Simulation summary

WTiSe2Te2 (P-6m2, hexagonal), cell parameters taken from NbWSe2Te2 by rVV10 → density of states within about 0.2 eV of the Fermi energy 0.436 states/eV per atom
GaSrB2O6 (R-3, rhombohedral), -1% isotropic strain within the (0001) plane by r2SCAN+D4 → density of states within about 0.2 eV of the Fermi energy 0.683 states/eV per atom, elastic strain energy 1.380 meV/atom, ⟨σ_∥⟩ (tension positive) -2.027 GPa
Ni6CuNb (Cmmm, orthorhombic), P = 2 GPa by r2SCAN meta-GGA → density of states within about 0.2 eV of the Fermi energy 1.026 states/eV per atom
ZrVNb2N4 (P3m1) by OFR2 → density of states within about 0.2 eV of the Fermi energy 0.267 states/eV per atom
1T-tantalum diselenide (P-3m1, trigonal), +1.6% strain along [11-20], no Poisson relaxation by r2SCAN+D3(BJ) → density of states within about 0.2 eV of the Fermi energy 0.543 states/eV per atom, ⟨v_F⟩ 5.037 10⁵ m/s, elastic strain energy 2.606 meV/atom, uniaxial stress (tension positive) 2.182 GPa
PdAu (P-6m2, hexagonal) by DFT (PBEsol) → density of states within about 0.2 eV of the Fermi energy 0.622 states/eV per atom, ⟨v_F⟩ 5.199 10⁵ m/s, Voigt–Reuss–Hill shear modulus 49.64 GPa, Young's modulus E in the Hill approximation 137.0 GPa, single-crystal elastic constant C11 270.4 GPa, single-crystal elastic constant C12 163.5 GPa
hexagonal close-packed titanium, ε_[11-20] = -0.5%, uniaxial by AM05 → density of states within about 0.2 eV of the Fermi energy 1.138 states/eV per atom, ⟨v_F⟩ 2.677 10⁵ m/s, elastic strain energy 0.306 meV/atom, uniaxial stress (tension positive) -0.707 GPa
W2MoZrN2 (Amm2, orthorhombic) by HSE06 hybrid DFT → density of states within about 0.2 eV of the Fermi energy 0.364 states/eV per atom
Ni2Mo3V3 (R32, rhombohedral) by DFT (PBEsol) → density of states within about 0.2 eV of the Fermi energy 1.477 states/eV per atom, spin polarisation of the electronic states near the Fermi level 1.11 %, max. atomic spin moment m_s 0.044 Bohr magnetons
GaNb5 (Cmmm, orthorhombic) by WC → density of states within about 0.2 eV of the Fermi energy 0.890 states/eV per atom
CaRhGa3 (I4mm) by optB88-vdW → density of states within about 0.2 eV of the Fermi energy 0.508 states/eV per atom
Pt4Ti3 (I4/mmm, tetragonal), ε_[100] = +0.8%, uniaxial by r2SCAN+SOC → density of states within about 0.2 eV of the Fermi energy 0.709 states/eV per atom
Au (gold) (Fm-3m, cubic) by HSE06 hybrid DFT → density of states within about 0.2 eV of the Fermi energy 0.234 states/eV per atom, ⟨v_F⟩ 16.38 10⁵ m/s
CuPtCaSr (F-43m, cubic) by r2SCAN meta-GGA → density of states within about 0.2 eV of the Fermi energy 0.521 states/eV per atom, ⟨v_F⟩ 6.113 10⁵ m/s, direction-averaged Drude plasma frequency 5.120 eV, orientationally averaged ρλ figure of merit 13.27 10⁻¹⁶ Ω m²
ordered CdCuSi0.5Ge0.5 (P-6m2, hexagonal) by vdW-DF-cx → density of states within about 0.2 eV of the Fermi energy 0.368 states/eV per atom
PtNi2Al3 (P4/mmm) by HSE06 hybrid DFT → density of states within about 0.2 eV of the Fermi energy 0.301 states/eV per atom
ordered CaMgAu2Al0.5Ga0.5 (C222, orthorhombic), (010) plane strained biaxially by -4.5%, remaining dimensions unchanged by r2SCAN meta-GGA (remark: doubtful) → density of states within about 0.2 eV of the Fermi energy 0.381 states/eV per atom
Ni2TiSi (P6_3/mmc, hexagonal) by HISS → density of states within about 0.2 eV of the Fermi energy 0.484 states/eV per atom
NbTi5 (P-62m, hexagonal) by DFT (PBEsol) → density of states within about 0.2 eV of the Fermi energy 1.500 states/eV per atom
Al3PtWTi (Amm2, orthorhombic), ε_[010] = -3%, uniaxial by WC → density of states within about 0.2 eV of the Fermi energy 0.318 states/eV per atom
Ga3Al2N4P (R3m) by optB88-vdW → density of states within about 0.2 eV of the Fermi energy 0.069 states/eV per atom
Au3ZnY2Mg2 (I4mm, tetragonal) by r2SCAN meta-GGA → density of states within about 0.2 eV of the Fermi energy 0.460 states/eV per atom
ZrMoSe3Te (P3m1), -1% biaxial strain in the (0001) plane by r2SCAN+rVV10 → density of states within about 0.2 eV of the Fermi energy 0.367 states/eV per atom, elastic strain energy 1.630 meV/atom, ⟨σ_∥⟩ (tension positive) -1.209 GPa
ordered In0.5Ga0.5 (P4/mmm, tetragonal) by HSE12s → density of states within about 0.2 eV of the Fermi energy 0.362 states/eV per atom
Rh2W (Cmcm, orthorhombic) by MS2 → density of states within about 0.2 eV of the Fermi energy 0.804 states/eV per atom
Ag2B (P63/mmc) by HSE06 hybrid DFT → density of states within about 0.2 eV of the Fermi energy 0.343 states/eV per atom
SnSi4Ge2C (Pm, monoclinic), +1% isotropic strain within the (001) plane by AM05 → density of states within about 0.2 eV of the Fermi energy 0.122 states/eV per atom
GaZn2CuSr (Imm2, orthorhombic) by PBEsol+D3(BJ) → density of states within about 0.2 eV of the Fermi energy 0.501 states/eV per atom
hR24-tungsten triboride by HSE06 hybrid DFT → density of states within about 0.2 eV of the Fermi energy 0.083 states/eV per atom
ordered Ge0.5Sn0.5 (Pmma, orthorhombic) by DFT-LDA → density of states within about 0.2 eV of the Fermi energy 0.110 states/eV per atom
AgAuZnLa (R3m, rhombohedral) by HSE03 → density of states within about 0.2 eV of the Fermi energy 0.674 states/eV per atom, ⟨v_F⟩ 5.232 10⁵ m/s
Ni2MnGd2 (Immm, orthorhombic) by PBEsol+SOC → density of states within about 0.2 eV of the Fermi energy 0.987 states/eV per atom, max. atomic spin moment m_s 6.918 Bohr magnetons, highest atom-resolved orbital moment m_L in absolute value 0.019 Bohr magnetons